Simulation summary

With r²SCAN+rVV10, we obtain for Sc3SbTe2 (space group Immm) a surface energy of the lowest termination of the easiest face of 0.59 J/m².

Calculations on Zr<sub>3</sub>Co (041) (space group Cmcm) with r2SCAN yield a work function of 3.46 eV.